DFT results

We ran PBEsol+D3 on rutile MgF2 [P42/mnm] (+2% uniaxial strain along [001], other dimensions held) and found that its electron effective mass is 0.52 m_e.
We ran PBE+D3(BJ) on β-zirconium nitride chloride (P = 6 GPa) and found that its lowest optical phonon at the zone centre (negative if imaginary) is 136.5 cm⁻¹, its mean lattice thermal conductivity at 300 K is 15.44 W/(m K), its lattice thermal conductivity across the c axis at 300 K is 20.62 W/(m K), its lattice thermal conductivity along the c axis at 300 K is 5.074 W/(m K) and its mean lattice thermal conductivity at 300 K with a single isotope of each element is 16.57 W/(m K).
We ran PBE+D3(BJ) on B3GaP4 [P-43m, No. 215] and found that its electron effective mass is 0.24 m_e.
We ran MACE-MPA-0 (machine-learned potential) on antifluorite magnesium stannide [Fm-3m, No. 225] (P = 1 GPa) and found that its lowest optical phonon at the zone centre (negative if imaginary) is 197.1 cm⁻¹.